Computed values

Compound	Space group	System	Functional	Shortest B-C distance [Å]	Distance of B from the nearest ideal C site (a vacated one) [Å]	Length of B's hop [Å]
WC	P-6m2	B migration by the interstitial mechanism, on the way B takes a site of C and pushes that atom out, at the highest saddle for diffusion within the (001) plane, B next to 1 C, host C displaced off the lattice sites	DFT (r2SCAN)	1.61	0.78	1.69